Relaxed structures from a DFT study of interstitial Ni at the As core of the Frank partial of vacancy type in GaAs (F-43m)

They can include metastable forms and reference structures, such as a clean host or a free molecule. Learned potentials proposed many of the starting structures, and made any amorphous part.

The defect in the dipole's cell (As308Ga308Ni, charge +2), relaxed in r2SCAN:
617
Lattice="21.3215 -21.2769 -1.8854 20.0624 21.2769 1.9412 0 0 16.0337" pbc="T T T"
Ga 23.964 -14.349 0.048
As 24.001 -11.886 0.046
Ga 26.326 -11.061 0.022
As 26.311 -8.598 0.037
Ga 28.535 -7.579 0.039
Ga 7.863 -6.687 0.043
As 28.509 -5.179 0.043
Ga 24.017 -4.554 0.046
As 7.897 -4.221 0.032
Ga 10.263 -3.703 -0.042
Ga 3.349 -2.999 0.037
As 24.099 -2.119 0.042
Ga 26.359 -1.226 0.025
As 19.114 -18.342 0.092
Ga 21.499 -17.584 0.094
As 21.604 -15.122 0.067
Ga 16.956 -14.106 0.076
As 17.016 -11.641 0.069
As 30.863 -11.122 0.052
Ga 19.362 -10.955 0.064
Ga 12.439 -10.428 0.077
As 19.39 -8.504 0.061
As 12.453 -7.973 0.087
Ga 21.713 -7.762 0.054
Ga 14.819 -7.409 0.058
As 33.08 -7.383 0.056
Ga 35.296 -6.217 0.066
As 21.714 -5.316 0.053
As 14.848 -4.971 0.056
Ga 17.194 -4.343 0.063
Ga 30.55 -3.85 0.06
As 35.289 -3.703 0.061
Ga 37.652 -2.836 0.062
As 17.241 -1.919 0.081
Ga 29.527 -1.68 0.051
Ga 19.559 -1.18 0.065
Ga 12.609 -0.742 0.069
As 3.482 -0.519 0.054
As 37.717 -0.344 0.051
Ga 10.865 3.332 0.332
As 12.639 1.616 0.89
Ga 9.417 7.71 1.713
As 7.414 6.151 1.917
As 14.099 7.695 1.92
Ga 11.721 11.424 1.934
Ga 27.485 -14.302 2.016
As 27.504 -11.795 2.046
Ga 25.165 -7.781 2.046
As 25.157 -5.328 2.05
Ga 27.406 -4.377 2.049
As 4.492 -3.88 2.038
Ga 6.874 -3.242 2.049
As 27.715 -1.947 2.048
As 34.069 -0.293 2.045
Ga 4.798 0.279 2.023
Ga 31.871 0.996 2.034
As 22.977 1.169 2.045
Ga 25.287 1.945 2.036
Ga 18.507 2.102 2.047
As 4.972 2.788 2.006
Ga 7.379 3.544 2.026
As 32.159 3.474 2.024
Ga 34.545 4.029 2.026
As 25.291 4.351 2.024
As 18.494 4.53 2.021
Ga 27.64 4.914 2.022
Ga 20.8 5.299 2.015
As 34.661 6.513 2.013
As 27.724 7.345 2.007
As 20.842 7.735 1.998
Ga 30.106 7.845 2.009
Ga 23.161 8.464 2
Ga 16.353 8.61 1.969
As 30.132 10.3 1.999
As 23.191 10.905 1.986
As 16.341 11.05 1.966
Ga 25.532 11.575 1.991
Ga 18.644 11.871 1.977
As 25.561 14.019 1.979
As 18.652 14.325 1.964
Ga 20.989 15.091 1.971
As 21.043 17.549 1.962
As 22.688 -18.416 2.099
Ga 17.945 -17.491 2.094
As 25.142 -15.158 2.055
As 18.076 -15.014 2.078
Ga 20.438 -14.281 2.072
As 20.5 -11.819 2.066
As 13.56 -11.35 2.071
Ga 22.838 -11.055 2.055
Ga 15.912 -10.727 2.074
Ga 29.686 -10.566 2.076
As 22.855 -8.596 2.056
As 15.933 -8.275 2.073
As 29.764 -8.112 2.062
As 8.963 -7.598 2.055
Ga 18.28 -7.632 2.068
Ga 11.313 -7.001 2.062
Ga 31.899 -6.736 2.067
As 18.298 -5.192 2.07
As 11.32 -4.513 2.065
Ga 20.615 -4.464 2.061
As 31.889 -4.235 2.061
Ga 13.723 -4.138 2.058
Ga 34.063 -2.908 2.059
As 20.682 -2.024 2.06
As 13.69 -1.725 2.065
Ga 22.992 -1.259 2.052
Ga 16.076 -1.083 2.061
As 7.133 -0.743 2.054
Ga 38.954 0.457 2.055
As 16.226 1.318 2.071
Ga 13.933 5.3 2.098
As 11.498 4.808 2.413
As 12.685 1.553 3.375
As 10.81 6.965 3.553
Ga 12.894 8.319 3.895
As 12.908 10.748 3.934
As 12.457 -7.957 4.043
Ga 3.351 -2.984 4.03
Ga 29.528 -1.689 4.024
Ga 19.549 -1.168 4.048
As 3.493 -0.497 4.002
Ga 1.16 0.387 3.996
As 30.531 0.501 4.042
Ga 35.363 0.522 4.041
Ga 21.843 2.014 4.045
Ga 15.025 2.149 3.998
As 8.542 2.588 4.046
As 35.624 3.049 4.034
Ga 3.753 3.641 3.991
As 28.732 4.109 4.045
As 21.892 4.447 4.028
Ga 31.122 4.47 4.041
Ga 24.206 5.182 4.04
Ga 17.411 5.363 4.032
As 31.218 6.925 4.019
Ga 33.584 7.468 4.021
As 24.266 7.61 4.007
As 17.436 7.792 3.992
Ga 26.611 8.256 3.991
Ga 19.739 8.585 4.005
As 26.647 10.688 3.989
As 19.762 11.03 3.987
Ga 29.023 11.22 4.001
Ga 15.154 11.798 3.962
Ga 22.088 11.78 3.99
As 22.122 14.234 3.978
As 15.161 14.27 3.953
Ga 24.474 14.929 3.988
Ga 17.481 15.136 3.963
As 17.509 17.603 3.954
Ga 19.876 18.393 3.961
As 19.968 20.87 3.951
As 19.115 -18.345 4.101
Ga 21.5 -17.588 4.103
As 21.594 -15.126 4.079
Ga 23.947 -14.351 4.064
Ga 16.96 -14.112 4.083
As 23.981 -11.887 4.067
As 17.02 -11.647 4.075
Ga 26.293 -11.053 4.053
Ga 19.368 -10.958 4.075
Ga 12.447 -10.413 4.059
As 26.298 -8.593 4.058
As 19.394 -8.506 4.072
Ga 21.719 -7.768 4.066
Ga 28.516 -7.57 4.062
Ga 14.818 -7.381 4.079
As 33.086 -7.442 4.056
Ga 7.865 -6.678 4.063
Ga 35.289 -6.243 4.067
As 21.717 -5.32 4.066
As 28.502 -5.175 4.061
As 14.836 -4.936 4.086
Ga 24.02 -4.562 4.06
Ga 17.187 -4.327 4.069
As 7.901 -4.207 4.07
Ga 30.552 -3.86 4.063
As 35.287 -3.721 4.057
Ga 37.646 -2.844 4.068
As 24.095 -2.125 4.061
As 17.23 -1.901 4.056
Ga 26.354 -1.232 4.059
Ga 12.668 -0.781 4.101
As 37.712 -0.35 4.056
Ga 8.241 0.074 4.141
As 26.387 1.147 4.052
As 19.535 1.265 4.081
As 15.133 4.541 4.05
Ga 10.263 -3.677 4.168
Ga 10.976 3.206 4.194
As 10.337 -1.249 4.803
Ga 28.605 1.821 4.803
Ga 9.542 7.345 5.74
As 7.353 6.131 5.887
As 13.969 7.545 5.938
As 9.618 9.893 5.855
Ga 11.7 11.344 5.937
Ga 27.475 -14.327 6.027
As 27.512 -11.822 6.047
Ga 29.737 -10.677 5.992
As 29.796 -8.195 6.025
As 4.468 -3.873 6.04
Ga 4.66 0.316 6.026
Ga 31.931 0.872 6.042
As 22.926 1.161 6.047
Ga 25.208 1.909 6.041
As 4.947 2.8 5.995
As 32.157 3.408 6.032
Ga 7.356 3.585 6.011
Ga 34.531 4.019 6.036
As 25.325 4.336 6.029
Ga 27.662 5.049 6.026
Ga 20.796 5.29 6.037
As 34.663 6.504 6.027
As 27.713 7.444 6.014
As 20.844 7.73 6.009
Ga 30.111 7.865 6.016
Ga 16.239 8.531 5.981
Ga 23.164 8.468 6.01
As 30.142 10.316 6.008
As 23.197 10.907 5.995
As 16.291 10.991 5.97
Ga 25.542 11.559 6.001
Ga 18.604 11.845 5.981
As 25.568 14.01 5.993
As 18.634 14.306 5.97
Ga 20.977 15.084 5.977
As 21.043 17.547 5.966
As 22.693 -18.417 6.112
Ga 17.945 -17.488 6.102
As 25.134 -15.167 6.067
As 18.08 -15.011 6.091
Ga 20.444 -14.282 6.09
As 20.502 -11.819 6.083
As 13.55 -11.329 6.076
Ga 22.841 -11.056 6.081
Ga 15.91 -10.739 6.077
As 22.858 -8.597 6.075
As 15.932 -8.291 6.071
Ga 25.169 -7.785 6.072
As 8.983 -7.603 6.062
Ga 18.275 -7.632 6.073
Ga 11.365 -7.116 6.073
Ga 31.903 -6.758 6.052
As 25.161 -5.331 6.069
As 18.288 -5.193 6.072
As 11.41 -4.684 6.075
Ga 20.603 -4.465 6.065
Ga 27.414 -4.388 6.072
As 31.895 -4.25 6.058
Ga 13.735 -4.008 6.085
Ga 6.832 -3.2 6.061
Ga 34.079 -2.933 6.061
As 20.645 -2.028 6.064
As 27.732 -1.957 6.062
As 13.837 -1.549 6.112
Ga 22.959 -1.266 6.057
Ga 16.188 -1.022 6.074
As 6.916 -0.664 6.075
As 34.128 -0.328 6.053
Ga 38.962 0.453 6.06
As 16.02 1.385 6.114
Ga 18.365 2.118 6.069
As 18.487 4.543 6.055
Ga 13.883 5.101 6.057
As 12.103 3.438 6.319
As 10.374 -1.213 7.332
Ga 28.605 1.821 7.276
As 10.7 6.841 7.791
Ga 8.326 0.169 7.949
Ga 12.809 8.221 7.944
As 12.885 10.682 7.943
As 7.916 -4.203 8.04
Ga 10.275 -3.648 7.977
Ga 3.354 -2.979 8.044
Ga 26.347 -1.226 8.043
Ga 1.161 0.388 8.033
As 30.529 0.498 8.04
As 26.385 1.152 8.034
As 19.545 1.261 8.043
As 8.58 2.788 8.021
As 35.626 3.047 8.04
Ga 3.764 3.634 7.999
As 28.731 4.115 8.013
As 21.899 4.445 8.042
Ga 31.123 4.471 8.019
Ga 24.21 5.182 8.018
As 31.218 6.926 8.018
Ga 33.58 7.483 8.024
As 24.269 7.609 8.014
As 17.41 7.791 7.997
Ga 26.613 8.254 8.034
Ga 19.721 8.583 8
As 26.648 10.685 8.014
As 19.756 11.028 7.984
Ga 29.021 11.219 8.011
Ga 15.125 11.777 7.964
Ga 22.084 11.779 7.993
As 22.117 14.233 7.983
As 15.151 14.258 7.96
Ga 24.467 14.933 7.987
Ga 17.475 15.132 7.97
As 17.509 17.602 7.96
Ga 19.882 18.396 7.967
As 19.994 20.874 7.956
As 19.117 -18.339 8.108
Ga 21.503 -17.584 8.111
As 21.613 -15.122 8.097
Ga 23.978 -14.354 8.094
Ga 16.959 -14.106 8.093
As 24.01 -11.891 8.085
As 17.017 -11.641 8.086
Ga 26.34 -11.078 8.082
Ga 19.363 -10.954 8.084
Ga 12.44 -10.423 8.092
As 26.324 -8.614 8.074
As 19.388 -8.503 8.078
As 12.454 -7.967 8.101
Ga 21.711 -7.762 8.074
Ga 28.569 -7.639 8.053
Ga 14.819 -7.399 8.067
As 33.082 -7.426 8.06
Ga 7.871 -6.673 8.056
Ga 35.29 -6.235 8.077
As 21.709 -5.315 8.07
As 28.535 -5.223 8.062
As 14.844 -4.961 8.06
Ga 24.01 -4.554 8.065
Ga 17.187 -4.326 8.077
Ga 30.558 -3.863 8.059
As 35.288 -3.716 8.073
Ga 37.649 -2.842 8.076
As 24.088 -2.119 8.059
As 17.227 -1.902 8.095
Ga 29.527 -1.693 8.05
Ga 19.546 -1.172 8.08
Ga 12.683 -0.608 8.099
As 3.494 -0.493 8.052
As 37.714 -0.349 8.067
Ga 35.365 0.521 8.062
Ga 21.849 2.012 8.052
Ga 10.701 4.324 8.095
As 15.103 4.542 8.098
Ga 17.382 5.362 8.069
Ga 14.928 2.136 8.226
As 12.575 1.727 8.897
Ga 9.404 7.532 9.721
As 7.339 6.127 9.919
As 9.583 9.992 9.914
Ga 11.719 11.367 9.944
Ga 27.412 -4.386 10.048
As 4.502 -3.867 10.043
Ga 6.887 -3.214 10.039
As 27.717 -1.955 10.046
As 7.16 -0.703 10.016
Ga 4.805 0.28 10.03
Ga 31.871 0.994 10.048
Ga 25.284 1.947 10.049
As 4.961 2.783 10.018
As 32.16 3.473 10.039
Ga 7.356 3.552 10.005
Ga 34.546 4.028 10.04
As 25.29 4.352 10.04
Ga 27.64 4.914 10.037
Ga 20.802 5.3 10.047
As 34.663 6.512 10.029
As 27.727 7.345 10.023
As 14.008 7.693 10
As 20.843 7.736 10.005
Ga 30.108 7.844 10.025
Ga 23.161 8.469 10.012
Ga 16.287 8.603 9.995
As 30.135 10.299 10.016
As 23.195 10.91 10
As 16.319 11.043 9.971
Ga 25.536 11.582 10.005
Ga 18.63 11.868 9.983
As 25.569 14.028 9.993
As 18.647 14.323 9.976
Ga 20.987 15.095 9.984
As 21.047 17.554 9.976
As 22.689 -18.42 10.118
Ga 17.948 -17.489 10.111
As 25.175 -15.179 10.105
As 18.078 -15.012 10.098
Ga 27.549 -14.37 10.079
Ga 20.441 -14.282 10.096
As 27.548 -11.854 10.104
As 20.501 -11.819 10.087
As 13.559 -11.35 10.085
Ga 22.839 -11.054 10.081
Ga 15.91 -10.725 10.087
Ga 29.754 -10.68 10.061
As 22.856 -8.596 10.075
As 15.929 -8.272 10.084
As 29.807 -8.184 10.086
Ga 25.167 -7.781 10.067
As 8.965 -7.598 10.066
Ga 18.275 -7.627 10.082
Ga 11.313 -6.996 10.074
Ga 31.913 -6.736 10.064
As 25.159 -5.328 10.064
As 18.292 -5.187 10.081
As 11.324 -4.51 10.074
Ga 20.607 -4.459 10.076
As 31.894 -4.234 10.063
Ga 13.73 -4.14 10.07
Ga 34.068 -2.904 10.068
As 20.674 -2.02 10.075
As 13.697 -1.741 10.07
Ga 22.983 -1.255 10.066
Ga 16.069 -1.074 10.092
As 34.071 -0.291 10.06
Ga 38.957 0.461 10.066
As 22.973 1.172 10.058
As 16.239 1.325 10.095
Ga 18.512 2.1 10.072
As 18.501 4.53 10.067
Ga 13.996 5.291 10.118
As 11.605 4.688 10.454
As 12.759 1.445 11.413
As 10.733 6.765 11.616
Ga 3.349 -2.998 12.037
Ga 29.529 -1.686 12.035
As 3.485 -0.52 11.998
Ga 1.161 0.385 12.008
Ga 15.04 2.129 12.033
As 8.528 2.517 12.025
As 35.626 3.052 12.05
Ga 3.758 3.619 12.013
As 31.217 6.925 12.035
Ga 33.583 7.468 12.035
As 24.268 7.61 12.018
As 17.439 7.791 11.99
Ga 26.612 8.257 12.004
Ga 12.826 8.379 11.998
Ga 19.744 8.585 12.006
As 26.648 10.689 12.003
As 12.925 10.815 11.971
As 19.76 11.032 11.993
Ga 29.023 11.221 12.015
Ga 15.172 11.826 11.97
Ga 22.088 11.784 12
As 22.126 14.239 11.99
As 15.171 14.294 11.971
Ga 24.48 14.939 11.997
Ga 17.491 15.148 11.977
As 17.514 17.612 11.969
Ga 19.88 18.397 11.974
As 19.971 20.873 11.962
As 19.119 -18.34 12.12
Ga 21.506 -17.589 12.123
As 21.604 -15.126 12.101
Ga 23.962 -14.356 12.09
Ga 16.955 -14.11 12.098
As 23.995 -11.89 12.085
As 17.015 -11.645 12.09
Ga 26.314 -11.063 12.078
Ga 19.362 -10.955 12.089
Ga 12.445 -10.416 12.073
As 26.306 -8.6 12.072
As 19.39 -8.504 12.084
As 12.456 -7.963 12.054
Ga 21.713 -7.763 12.079
Ga 28.523 -7.573 12.054
Ga 14.817 -7.389 12.096
As 33.119 -7.298 12.086
Ga 7.86 -6.683 12.07
Ga 35.331 -6.173 12.087
As 21.715 -5.316 12.077
As 28.508 -5.175 12.056
As 14.838 -4.948 12.1
Ga 24.017 -4.555 12.069
Ga 17.187 -4.334 12.088
As 7.895 -4.214 12.067
Ga 30.555 -3.856 12.064
As 35.302 -3.676 12.076
Ga 37.662 -2.821 12.085
As 24.097 -2.121 12.07
As 17.232 -1.909 12.076
Ga 19.55 -1.172 12.071
Ga 26.359 -1.232 12.065
Ga 12.68 -0.852 12.131
As 37.721 -0.334 12.072
Ga 8.225 0.024 12.141
As 30.533 0.503 12.057
Ga 35.367 0.526 12.056
As 26.389 1.147 12.062
As 19.546 1.26 12.1
Ga 21.851 2.012 12.065
Ga 10.998 2.982 12.138
As 28.733 4.11 12.06
As 21.899 4.445 12.053
As 15.099 4.526 12.119
Ga 31.123 4.471 12.055
Ga 24.211 5.183 12.06
Ga 17.39 5.359 12.073
Ga 10.26 -3.702 12.179
As 10.331 -1.282 12.817
Ga 28.606 1.823 12.818
Ni 10.76 8.2 13.461
Ga 9.843 5.98 13.868
Ga 29.729 -10.569 14.045
Ga 4.62 0.244 14.043
As 4.909 2.705 14.021
Ga 7.306 3.395 14.022
As 32.157 3.411 14.048
As 25.333 4.334 14.046
Ga 27.666 5.051 14.042
As 7.379 5.873 13.959
As 34.66 6.505 14.043
As 27.711 7.446 14.029
As 14.052 7.641 13.966
As 20.852 7.729 14.014
Ga 30.11 7.865 14.032
Ga 23.169 8.467 14.02
Ga 16.321 8.578 13.991
As 9.766 10.145 13.978
As 30.14 10.316 14.023
As 23.192 10.906 14.008
As 16.316 11.031 13.984
Ga 11.786 11.55 13.982
Ga 25.538 11.558 14.014
Ga 18.625 11.861 13.994
As 25.563 14.008 14.006
As 18.644 14.319 13.985
Ga 20.984 15.088 13.991
As 21.043 17.547 13.979
As 22.697 -18.42 14.134
Ga 17.944 -17.488 14.12
As 25.172 -15.174 14.079
As 18.075 -15.01 14.106
Ga 27.545 -14.37 14.062
Ga 20.436 -14.28 14.1
As 20.497 -11.817 14.093
As 27.556 -11.838 14.05
As 13.548 -11.329 14.093
Ga 22.833 -11.051 14.085
Ga 15.908 -10.74 14.095
As 22.855 -8.592 14.083
As 15.932 -8.293 14.09
As 29.774 -8.107 14.05
Ga 25.164 -7.773 14.074
As 8.975 -7.607 14.076
Ga 18.275 -7.636 14.09
Ga 11.361 -7.138 14.087
Ga 31.897 -6.7 14.087
As 25.16 -5.322 14.074
As 18.292 -5.199 14.088
As 11.408 -4.711 14.087
Ga 20.607 -4.468 14.082
Ga 27.413 -4.377 14.069
As 31.883 -4.203 14.084
Ga 13.739 -4.05 14.108
As 4.453 -3.892 14.056
Ga 6.818 -3.245 14.066
Ga 34.081 -2.912 14.084
As 20.655 -2.032 14.081
As 27.741 -1.949 14.065
As 13.84 -1.595 14.142
Ga 22.969 -1.268 14.074
Ga 16.192 -1.053 14.102
As 6.883 -0.728 14.065
As 34.131 -0.316 14.071
Ga 38.968 0.46 14.08
Ga 31.931 0.877 14.059
As 22.933 1.159 14.066
As 16.044 1.357 14.127
Ga 25.214 1.906 14.057
Ga 18.388 2.109 14.09
Ga 34.531 4.02 14.053
As 18.485 4.535 14.078
Ga 13.845 5.228 14.083
Ga 20.798 5.29 14.057
As 11.523 4.22 14.188
As 10.316 -1.276 15.342
Ga 28.606 1.827 15.291
As 10.677 7.55 15.629
Ga 12.958 8.438 15.949
Ga 8.227 0.027 15.994
Ga 3.771 3.622 16.02
As 28.732 4.119 16.03
Ga 31.124 4.472 16.037
Ga 24.217 5.18 16.033
As 31.216 6.928 16.036
Ga 33.577 7.483 16.041
As 24.266 7.607 16.031
As 17.45 7.79 16.004
Ga 19.753 8.579 16.014
As 26.642 10.683 16.03
As 12.969 10.851 15.977
As 19.758 11.026 16.003
Ga 29.015 11.216 16.027
Ga 22.083 11.774 16.011
Ga 15.203 11.855 15.995
As 22.111 14.226 16
As 15.184 14.318 15.982
Ga 24.459 14.92 16.005
Ga 17.503 15.161 15.99
As 17.523 17.624 15.979
Ga 19.893 18.404 15.985
As 20 20.878 15.973
Ga 1.158 0.384 16.055
As 30.53 0.508 16.058
Ga 35.366 0.524 16.084
As 26.39 1.152 16.053
As 19.554 1.252 16.065
Ga 21.857 2.009 16.071
As 8.5 2.546 16.081
As 35.625 3.049 16.058
As 21.907 4.442 16.055
As 15.025 4.549 16.096
Ga 17.347 5.361 16.066
Ga 26.61 8.252 16.051
Ga 14.993 2.157 16.209
